Computed values

- m-hafnium oxide, pair made of a tungsten-for-hafnium substitution and a missing oxygen atom (WHf–VO), charge +2, spin 1, on the O site with 3 Hf at a mean 2.08 Å, about C1 symmetry, nucleus: W with 6 O at 1.93 to 2.23 Å, part of the defect and with the most spin: DD-PBE0 on HSE06 geometries net spin on the atom (in its Voronoi cell) 1.371 electrons